According to HSE06 on r2SCAN geometries, an O atom (bonded to 1 Ga and 3 Zn; 3.45 Å from the defect) at an O vacancy (charge +2; the missing O was bonded to 1 Ga and 2 Zn; nearest metals Zn at 1.9 Å, Zn at 2.0 Å, Ga at 2.2 Å, Zn at 3.3 Å and Ga at 3.5 Å) in amorphous InGaZnO4 of low density (5.24 g/cm³) (remark: such values missed their lab check; a learned potential made the glass) has a ¹⁷O C_Q of 1.81 MHz.